cyclo[CH2CH2CH2CH2CHCH]/tetragonal MoSi2(110), Mo/Si termination / detailed balance with unit sticking on r2SCAN+rVV10//rev-vdW-DF2 (remark: the same calculation in rev-vdW-DF2 missed its lab check on binding energies) / desorption rate constant at 200 °C, log10(k/s⁻¹) 2.1 / desorption rate constant at 300 °C, log10(k/s⁻¹) 4.9 / desorption rate constant at 400 °C, log10(k/s⁻¹) 6.8
clean Mo(110), C atom (bonded to 2 H, N and C) of intact adsorbed (3-aminopropyl)triethoxysilane, coverage 0.65 per nm² / r2SCAN ΔSCF on r2SCAN+rVV10 geometries (remark: its lab check passed, but had no case like this) / BE(C 1s) relative to the Fermi edge with single-line experimental calibration 286.27 eV
one Sc atom on free-standing monolayer 1H-WSe2 with a vacancy of one W and three of its Se neighbours (cut from the upper face) / HSE06+rVV10 on r2SCAN+rVV10 geometries (remark: not checked against measurements; leaving the opening costs more) / out-of-plane diffusion barrier across the sheet from the top side, from the landing site 0.35 eV / penetration barrier from below, relative to the landing site 0.01 eV
a single Sb adatom on monolayer 1T-ZrS2 / transition-state theory on r2SCAN+rVV10 (remark: this method missed its lab check on barriers; may depend on the cell and k-mesh; the prefactor is assumed, and may be tenfold off) / per-path rate constant for hopping in the lowest-barrier direction at 25 °C 1.3e+08 s⁻¹ / per-path rate constant for hopping in the lowest-barrier direction at 100 °C 1.5e+09 s⁻¹ / per-path rate constant for hopping in the lowest-barrier direction at 250 °C 2.4e+10 s⁻¹ / per-path rate constant for hopping in the lowest-barrier direction at 400 °C 1.2e+11 s⁻¹
Cu (Fm-3m), Ir_Cu center, 108-site supercell / DFT-r2SCAN / partial charge on iridium from Bader analysis -0.69 e / shortest iridium-copper distance 2.56 angstrom / off-center displacement of Ir 0.00 angstrom / Ir coordination number (CN) 12 / relaxation volume ΔV_rel 4.3 Å³ / mean diagonal elastic dipole component (P11 + P22 + P33)/3 4.3 eV
Nb2O5 (amorphous), reaction Nb-O + H2 → Nb-H + H-O of one molecule with one Nb-O bond, at one 1.89 Å bond picked as typical, with the attacked Nb bonded to 7 O, and the leaving O to 2 Nb at an angle of 139° to the bond / rev-vdW-DF2 on r2SCAN+rVV10 geometries (remark: the same calculation in r2SCAN+rVV10 missed its lab check on reaction energies; a learned potential made the glass; other bonds change too; the search is unsure in glasses with a metal; reducing the cations instead may be far more favourable; the attacked bond doesn't fully break) / ΔEr with respect to the isolated gas molecule and the empty glass host (exothermic if < 0) 1.33 eV
amorphous In-Ga mixed oxide with a molar In-to-Ga ratio of 1:2, O atom (bonded to 4 In; 3.28 Å from the defect) at an O vacancy (charge 0; the missing O was bonded to 2 In and 2 Ga; nearest metals Ga at 1.5 Å, In at 1.8 Å, In at 2.2 Å, Ga at 2.5 Å and Ga at 3.7 Å) / LAK on r2SCAN geometries (remark: such values missed their lab check; a learned potential made the glass) / ¹⁷O quadrupole coupling constant (C_Q) -2.91 MHz
clean Rh(111), band of the Co-C stretch of C bonded to Co, O and three Rh (mixed with the symmetric Rh-C stretch of C bonded to Co, O and three Rh; the higher in wavenumber of 2 such; one mode per cell) at the reacting site after the step CoCp(CO)2 → Co(C5H5)(CO)* + CO*, 1.0 nm² cell / r2SCAN+rVV10 (remark: such values missed their lab check in r2SCAN+rVV10; the product may have lower forms) / harmonic frequency 528 cm⁻¹ / harmonic freq. (deuterated, H → D) 527 cm⁻¹
amorphous 2:1:2 indium-gallium-zinc oxide, Zn atom (bonded to 4 O; 3.74 Å from the defect) at an O vacancy with one H 2.2 Å away (charge -1; as H on metal; the missing O was bonded to 3 In and 1 Ga; the metals nearest to the vacant site are Ga at 1.6 Å, In at 2.2 Å, In at 2.5 Å, In at 2.5 Å and Ga at 3.4 Å) / HSE06 on r2SCAN geometries (remark: such values missed their lab check; a learned potential made the glass; it may ionize in a larger cell; metals trap two of the electrons, and in HSE06 such forms are almost never as stable as charge +1) / ⁶⁷Zn C_Q 16.5 MHz
AlN(10-10), with one NH2 on each top Al and one H on each top N, after adsorbing 6.5 HF per nm², removal of one surface atom as NH3(g), 0.93 nm² cell / rev-vdW-DF2//r2SCAN+rVV10 (remark: not checked against measurements; an upper bound) / removal energy at the easiest site found, with any ligands taken from the surface 0.28 eV
4H-SiC, Rh_C center, 4H polytype, quasi-cubic (k) C site, charge -1, Rh relaxed off the site, no free-carrier scattering, 1e20 defects/cm³, 300 K, relaxation-time approximation / PBEsol (partly with r2SCAN force constants) + T-matrix and Boltzmann transport (remark: the same calculation in r2SCAN missed its lab check on dopants that give free carriers; the defect's scattering is probably a little low; from a small supercell, whose images affect the defect strongly) / phonon frequency at 50% cumulative lattice thermal conductivity 2.3 THz / MFP below which phonons contribute 50% of the lattice thermal conductivity 1100 nm
bare monoclinic HfO2(-111), band of the C-H stretch of CH3 bonded to N (the lower in wavenumber of 2 such; one mode per cell) at the reacting site after the step SiMe2(NMe2)2 → SiMe2(NMe2)* + NMe2*, 1.3 nm² cell / DFT-PBEsol (remark: not checked against measurements; the product may have lower forms; rough, from few k-points) / in-plane IR intensity per cell (x + y) 12 km/mol
α-cristobalite SiO2(101) with 4.9 single silanols per nm², reaction O-AlMe2* + H2 → O-AlHMe* + CH4 (co-reactant's ligand exchange; following O-H* + AlMe3 → O-AlMe2* + CH4; the grafted Al is bonded to one O and one OH of the surface), 1.63 nm² cell / HSE06-D3(BJ)//r2SCAN+rVV10 with a ωB97M-V cluster correction (remark: r2SCAN+rVV10 missed its lab check on barriers; includes a rearrangement after desorption) / overall energy barrier including desorption (largest rise from any state to a subsequent one) 1.88 eV
sphalerite ZnTe, F_Te center, charge +1, F relaxed off the site, no free-carrier scattering, 1e20 defects/cm³, 300 K, relaxation-time approximation / r2SCAN + T-matrix and Boltzmann transport (remark: this method missed its lab check on dopants that give free carriers; the defect's scattering is probably a little low) / phonon frequency at 50% cumulative lattice thermal conductivity 0.86 THz / MFP below which phonons contribute 50% of the lattice thermal conductivity 140 nm
gaseous V(NtBu)H3, name: (tert-butylimido)trihydridovanadium / binary-encounter-Bethe (BEB) theory on G0W0 levels//ωB97X-D3(BJ) (remark: not checked against measurements) / electron-impact total ionization cross section (TICS) at 12 eV 0.579 Å² / electron-impact total ionization cross section (TICS) at 15 eV 2.62 Å² / electron-impact total ionization cross section (TICS) at 20 eV 6.93 Å² / electron-impact total ionization cross section (TICS) at 30 eV 12.9 Å² / electron-impact total ionization cross section (TICS) at 50 eV 17.7 Å² / electron-impact total ionization cross section (TICS) at 70 eV 18.8 Å²
transition state for diffusion of P into the TiN(100) surface, 1.4 P atoms/nm², between its most stable site on the surface and that 2.15 to 4.3 Å deep / rev-vdW-DF2 (remark: the saddle leads to a state with a displaced host atom) / P vibrational frequency (lower of two transverse modes, frozen lattice) 357 cm⁻¹ / higher frequency of the two P modes orthogonal to the reaction coordinate in a rigid host 621 cm⁻¹
O vacancy near the SiO2 interface on the polar faces of 4H-SiC (model 3), 0.6 Å into the amorphous SiO2 from interface 2, the C face, (000-1), of 4H-SiC against SiO2, total charge 0, reaction: Si-C + HF → Si-F + H-C / HISS (remark: one path at one site in one model; an end point may not be fully relaxed; may include a change elsewhere in the stack; not checked against measurements) / initial-state energy relative to the isolated neutral site and gas-phase HF -0.01 eV / transition-state energy relative to the isolated neutral site and gas-phase HF 2.70 eV / FS energy referenced to the separated reactants, neutral site and gas-phase HF -0.88 eV
F-covered monoclinic ZrO2(-111), 18.0 F atoms/nm², reaction Zr* + TMEDA(g) → Zr(TMEDA)* (TMEDA = tetramethylethylenediamine) at a top Zr atom (originally bonded to 6 F; already out on the surface, 6.4 Å from its lattice site), in a rebuilt form of the surface, 1.33 nm² cell / RPBE//r2SCAN+rVV10 (remark: not checked against measurements; the surface has many rebuilt forms, and lower ones may exist; the surface is metastable, as it has a lower form) / reaction energy ΔE for taking up the ligand 0.34 eV
2% biaxially compressed free-standing ML 2H-WS2 containing one Mo_W defect / r2SCAN+rVV10 (remark: not checked against measurements) / E_form (neutral) relative to body-centered cubic Mo and W -0.24 eV
N replacing O near the interface of an amorphous Al2O3 layer on amorphous InGaZn4O7, 1.0 Å into the amorphous InGaZn4O7 from interface 1, at a site bonded to 1 Al + 2 Ga + 1 Zn / TASK (remark: one site in one model; a nearby site is lower; a lower state of another sort isn't counted; includes a wider rearrangement of the stack; not converged with the cell's size; an unsure charge correction; the same calculation in HSE06 missed its lab check) / effective correlation energy U (negative for negative-U behavior), charge state +4 -1.68 eV
ZnO (P63mc) with P on 6.25% of the Zn sites (2.6×10²¹ cm⁻³), periodic array of neutral dopants, at the undoped r2SCAN lattice, site symmetry m, no spin-orbit coupling / TASK on r2SCAN geometries (remark: not checked against measurements) / EF − EC (rigid-band approximation, undoped host at the same electron concentration) 1.711 eV / density of states at the Fermi energy for a rigid-band model of the pristine host with equal electron density 3.2e+21 per eV per cm³
amorphous 3:2:1 indium-gallium-zinc oxide, O atom (bonded to 1 In and 2 Ga; 3.70 Å from the defect) at interstitial H (charge -1; as H on metal; nearest metals In at 1.8 Å, Ga at 2.0 Å, Zn at 2.0 Å, Ga at 2.8 Å and Ga at 3.1 Å) / DFT-r2SCAN (remark: not checked against measurements; a learned potential made the glass; usually not the lowest form at this charge; without the cell's charged background, about 0.2 eV higher per unit of positive charge; with the core hole its sign may differ) / O 1s BE shift (initial state only) vs. mean O BE of the defect-free film -0.21 eV / initial-state O 1s core-level binding energy shift relative to the same atom in the defect-free structure -0.39 eV
solid Al(CNtBu)(tBu)3, molecular crystal, space group P21/c, 8 formula units per primitive cell / rev-vdW-DF2 / density 0.961 g/cm3 / lattice parameter along the unique axis 12.100 angstrom
wurtzite GaN, As_N-B_Ga, net spin 0 μB at charge +2 and 1 μB at charge +1 / HISS (remark: this method missed its lab check) / (2+/+) level relative to the valence band maximum 0.87 eV / (2+/+) level's depth below the conduction band minimum 3.19 eV
fragmentation of surface-bound Al(CH3)3 into Al(CH3)2 and CH3 adsorbates on Al-terminated Al3Ta(110) after preadsorption of 8.6 × 10¹⁴ Cl atoms/cm², 1.4 nm² cell / harmonic transition-state theory on rev-vdW-DF2 (remark: this method missed its lab check on clean surfaces' barriers; the layer has a lower arrangement that the search missed; the surface itself rearranges; counts from the reactant's rearranged layer; the top may be too high, as its layer is in a higher form than the reactant's; may include a further rebuilding of the surface; any barrier to entering the layer is left out; only an estimate, as no saddle converged) / decadic logarithm of the reactive sticking coefficient at 300 °C in the absence of blocking by the layer -8.4
amorphous In-Ga-Zn oxide (In:Ga:Zn = 1:3:6), O atom (bonded to 2 In and 2 Zn at 1.98 to 2.33 Å), defect-free, quenched sample 5 / LAK on r2SCAN geometries (remark: such values missed their lab check; a learned potential made the glass) / ¹⁷O quadrupole coupling constant (C_Q) 3.61 MHz
substitutional Sn on the Ru site in amorphous Ru80P20, mean over sites / DFT-r2SCAN (remark: a learned potential made the glass) / atoms-in-molecules (AIM) charge on Sn 0.69 e / Bader volume of Sn 14.8 Å³ / local magnetic moment of Sn 0 μB / distance between Sn and the closest atom 2.61 angstrom
the transition state for diffusion of O into the Si-terminated TaSi2(10-12) surface, the most weakly bound atom of an adsorbed layer of 9.8 O atoms/nm² (10 per cell), with the others left on the surface, between its most stable site on the surface and that up to 2.15 Å deep / rev-vdW-DF2 (remark: a whole plane shifted sideways, so it may depend on the slab's size) / vertical offset of O above the highest atoms of the clean substrate -0.19 angstrom / shortest O–Si distance 1.70 angstrom / shortest distance from this oxygen atom to another oxygen atom of the layer 2.49 angstrom / QTAIM charge of O -1.54 e
HfO2:La (6.25 cat%) in the monoclinic P21/c phase with compensating V_O on 1.56% of sites, clamped to the polar phase's (001) plane at 0% biaxial strain, in its own lowest orientation, one quasi-random Hf30La2O63 cell / DFT-PBEsol (remark: not checked against measurements) / one third of the trace of the static dielectric tensor at fixed strain 19.0 / static εzz at fixed strain, z along the film normal, the long axis along z and the twofold axis normal to z 16.2 / average high-frequency dielectric constant ε∞ 4.97 / minimum principal value of the static relative permittivity tensor at fixed strain 15.9 / middle eigenvalue of the static dielectric tensor at fixed strain 20.3 / highest principal component of the static clamped-strain permittivity 20.8
HfSiO4 (I41/amd), Si on Hf's site next to a vacancy of O, charge -1, spin 1/2, about C1 symmetry, nucleus: O with 2 Si at 1.65 to 1.75 Å and 1 Hf at 2.35 Å, 1.75 Å from the atom with the most spin / DD-PBE0 on HSE06 geometries / isotropic ¹⁷O hyperfine constant A_iso -76.8 MHz / anisotropic ¹⁷O hyperfine coupling constant b (A∥ = a + 2b) -7.95 MHz / ¹⁷O nuclear quadrupole coupling e²Qq/h -5.04 MHz / Voronoi atomic spin population ρ 0.051 electrons
amorphous In-Ga mixed oxide with a molar In-to-Ga ratio of 2:1, O atom (bonded to 3 In and 1 Ga at 1.93 to 2.34 Å), defect-free, quenched sample 4 / LAK on r2SCAN geometries (remark: such values missed their lab check; a learned potential made the glass) / ¹⁷O quadrupole coupling constant (C_Q) -0.96 MHz
Ga/Ru(0001) (single adatom) / r2SCAN+rVV10 (remark: this method missed its lab check on metal adatoms) / adsorption energy referenced to the isolated gas-phase atom (negative if bound) -3.937 eV